Computed values

According to PBEsol+D3(BJ), Zn2Mg3O5 (space group R-3m, No. 166) (external pressure of 6 GPa) has a calculated VBM–CBM gap of 3.1 eV. According to DFT-PBEsol, Ru3W (space group Pmmn, No. 59) has a softest optical mode frequency at q = 0 (negative if unstable) of 113.9 cm⁻¹, an electron-phonon mass enhancement parameter λ of 0.656 and an electron mean free path at 300 K of 3.507 nm. At the PET-OMAD-S (machine-learned potential) level, AlGaIn2N4 (space group P3m1, No. 156) shows a formation energy from the elements of -0.4 eV per atom. At the SCAN level, SnMn4Mg4Si2Ge (space group I4mm, No. 107) shows a net magnetization of 1.2 μB per atom.